First-principles data

At the r²SCAN level, tetragonal Hf3Te (I-4, no. 82) shows a lattice constant a of 11.22 Å, a lattice constant c of 5.595 Å, a density of 12.51 g/cm³, a mean distance to the nearest neighbour of 2.870 Å and a mean distance from Te to its 9 nearest neighbours of 2.930 Å. At the MACE-MPA-0 (machine-learned potential) level, Ti3VB4 (Cm) shows a shear modulus (Hill average) of 178.6 GPa, a Young's modulus (Hill average) of 421.9 GPa, a highest zone-centre vibration of the computed cell of 685.0 cm⁻¹, an energy of mixing from VB and TiB in the Cmcm structure of -3.194 meV/atom, a Poisson's ratio (Hill average) of 0.181 and a longitudinal speed of sound in a polycrystal of 9.712 km/s. According to HSE, the (001) surface of Pd3Au8 (C2/m) (9.9 Å film) has a calculated band gap of 0.00 eV. According to HISS+SOC, In5AsSb4 (I-4) has a calculated band gap of 0.30 eV.